First-principles data

Compound & Symmetry & Case & Functional & Result \\
\hline
C16H20CuMo6N6O22 & P-1 & - & r2SCAN+rVV10 & main component V$_{zz}$ of the EFG tensor at Cu -19.1 ×10²¹ V/m²; (V$_{xx}$ − V$_{yy}$)/V$_{zz}$ at the Cu site 0.70; absolute value of eQV_zz/h at the copper nucleus 102 MHz; frequency of the uppermost Cu NQR line 54.8 MHz \\
MoBiS & C2/m & - & r2SCAN+rVV10 & bare plasma frequency ω$_{pl}$ 3.44 eV; root mean square (RMS) electron velocity on the Fermi surface 6.41 ×10⁵ m/s; resistivity–mean free path product (ρλ) 27.9 ×10⁻¹⁶ Ω m²; lowest plasma frequency ω$_p$ 2.28 eV; highest plasma frequency ω$_p$ in any direction 4.35 eV; resistivity–mean free path product along the best axis 19.5 ×10⁻¹⁶ Ω m² \\
Ca2RhGa & P21/m & - & DFT (r2SCAN) & λ at the reflectance dip 580 nm; reflectance R(λ$_{dip}$) 49 % \\
SrLaY2Ru & P4/mmm & 99Ru Mössbauer spectrum & DFT (r2SCAN) & δ(Ru) relative to metallic Ru 0.41 mm/s; Ru quadrupole interaction eQV_zz 0.13 mm/s; main component V$_{zz}$ of the EFG tensor at Ru 1.71 ×10²¹ V/m²; (V$_{xx}$ − V$_{yy}$)/V$_{zz}$ at the Ru site 0.00 \\
Ni$_6$Mg$_2$BC & Fm$\bar{3}$m & - & DFT (r2SCAN) & mean net atomic charge of Mg from Bader analysis 1.60 e; mean net atomic charge of Ni from Bader analysis -0.27 e; mean net atomic charge of B from Bader analysis -0.50 e; mean net atomic charge of C from Bader analysis -1.10 e \\
K$_2$Fe$_3$(P$_2$O$_7$)$_2$·2H$_2$O & P2$_1$/c & - & hybrid DFT (HSE06) & calculated minimum direct band gap 3.88 eV \\
RbBrF$_6$ & R$\bar{3}$m & - & DFT (r2SCAN) & bulk modulus B$_0$ 18 GPa \\
Mn2OF3 & Cmcm & - & r2SCAN+U & ΔE$_f$ -2.62 eV per atom \\
Pt2AuAl4 & C2/m & - & DFT (r2SCAN) & real part of the dielectric function at 633 nm -7.4; optical dielectric constant (imaginary part, 633 nm) 9.6 \\
Al$_2$Lu$_4$O$_9$ & P2$_1$/c & - & DFT (r2SCAN) & average electron effective mass 0.43 m₀ \\
IrRh$_3$Ca$_2$ & R$\bar{3}$m & - & DFT (r2SCAN) & shear modulus 57.5 GPa; Young's modulus E 153 GPa; transverse contraction ratio 0.33; density 9.11 g/cm3; hydrostatic bulk modulus 146 GPa; elastic anisotropy (universal index) 0.20 \\
C$_4$H$_8$Cl$_2$CoO$_2$ & C2/c & - & r2SCAN+rVV10 & net magnetic moment μ 0.18 Bohr magnetons per atom \\
Rh$_3$Zr$_3$Hf$_2$ & Immm & - & DFT (r2SCAN) & λ at the reflectance dip 400 nm; reflectance R(λ$_{dip}$) 44 % \\
Al$_2$CoHf & Cmcm & - & DFT (r2SCAN) & mean net atomic charge of Hf from Bader analysis 1.43 e; mean net atomic charge of Co from Bader analysis -3.54 e; mean net atomic charge of Al from Bader analysis 1.06 e \\
Al$_4$Ag$_2$LaSi & P4/nmm & - & DFT (r2SCAN) & Al 3p orbital occupancy per atom 2.2; barycentre of the filled part of the Al 3p band referenced to the Fermi energy -3.67 eV; Si 3p orbital occupancy per atom 3.0; barycentre of the filled part of the Si 3p band referenced to the Fermi energy -3.47 eV \\
BaMn2V2O8 & I41/acd & - & r2SCAN+U & maximum spin moment within an atomic sphere 4.15 Bohr magnetons; ΔE (lowest non-altermagnetic order minus lowest altermagnetic order) -1.7 meV per magnetic atom \\
OsRb$_2$BrCl$_6$ & P$\bar{1}$ & - & r2SCAN+rVV10 & electron DOS effective mass 11 m₀; N$_c$ at room temperature 9.4e+20 cm^-3; energy of the next same-spin conduction band above the lowest conduction band 0.02 eV; hole effective mass 5.4 m₀; valence band DOS mass 11 m₀; effective density of states for holes at room temperature 8.8e+20 cm^-3 \\
Ca(VO)2(PO4)2·4H2O & P1 & - & r2SCAN+U & m$_e$* at 5° from b 8.4 m₀; effective electron mass at 5° to the a direction 10 m₀ \\
Al$_7$Au$_3$Ce & R$\bar{3}$c & - & DFT (r2SCAN) & Ce 5d partial density of states at the Fermi level per eV per Ce atom 0.29; Ce 4f partial density of states at the Fermi level per eV per Ce atom 1.09; Au 5d partial density of states at the Fermi level per eV per Au atom 0.034; Al 3p partial density of states at the Fermi level per eV per Al atom 0.14 \\
Mg8Pt2In & C2/m & - & DFT (r2SCAN) & 46 component of the elastic stiffness tensor in Voigt notation 1.1 GPa \\
PdBr$_3$F & C2/m & - & hybrid DFT (HSE06) & calculated energy band gap 0.00 eV \\
ScOs2 & P63/mmc & - & DFT (r2SCAN) & ΔE$_f$ -0.42 eV per atom \\
Tm$_4$PbPo$_4$ & C2/m, No. 12 & - & r2SCAN+rVV10 & average volume per atom 32.7 Å3/atom \\
InZn$_3$Ag$_4$Sr$_2$ & P$\bar{4}$m2 & - & DFT (r2SCAN) & ΔE$_f$ -0.23 eV per atom \\